Simulation summary

SrCu$_2$Ga (Pmmn) by r²SCAN => states at the Fermi level 0.46 per eV per atom